DFT results

| crystal | symmetry | method | fraction of the full-spectrum IR intensity in the strongest line between 770 and 1250 cm⁻¹ [%] | integrated intensity of the strongest infrared band in the 770–1250 cm⁻¹ region [km/mol per formula unit] | total IR intensity per unit volume between 770 and 1250 cm⁻¹ [km/mol per Å³] |
|---|---|---|---|---|---|
| Te2SO7 | No. 31 | r2SCAN+rVV10 | 12 | 1238 | 26.16 |